DFT results

optB88-vdW//rev-vdW-DF2 gives a SiH3SiHSiH3 adsorbate on Si-terminated Mo3Si(110) bearing 14.8 F atoms nm⁻² (1.35 nm² surface supercell) (remark: the same calculation in rev-vdW-DF2 missed its lab check on clean surfaces; the surface itself rearranges; the layer rearranges into a lower form than its reference; may include a further rebuilding of the surface) a formation energy w.r.t. SiH4(g) + H2(g) of 0.16 eV.